Formula	Symmetry	Theory	Remark	Mixing energy relative to Lu$_2$Te$_3$ and Lu$_2$S$_3$ in the P21/m structure [meV atom⁻¹]
ordered Lu$_2$Te$_{1.5}$S$_{1.5}$	Pm, monoclinic	PBEsol+D3(BJ)	doubtful: it includes the strain energy of another functional's geometry	27.15